Computed values

formula	case	method	remark	core-level Si 2p3/2 binding energy (from the vacuum level of the adsorbate-free surface, calibrated to one measured line) [eV]	core-level Si 2p3/2 binding-energy shift (relative to the substrate's own line) [eV]
fully Cl-covered Si(111) (one terminal Cl per top Si)	surface Si atom (bonded to 3 Si, and to F of the adsorbate; 5.4 Å below the adsorbate-free surface's top heavy atom) beside reacted F2 (split into 2 × F (on Si)), coverage 0.87 per nm²	PBEsol ΔSCF on r2SCAN+rVV10 geometries	other products may be lower	106.18	1.04